DFT results

Formula; Symmetry; Method; Magnetic moment [Bohr magnetons per atom]
rhombohedral Y2Fe11Si6; R-3m, rhombohedral; r2SCAN meta-GGA; 0.00
orthorhombic Y12Ni5Cu2; Imm2, orthorhombic; r2SCAN meta-GGA; 0.13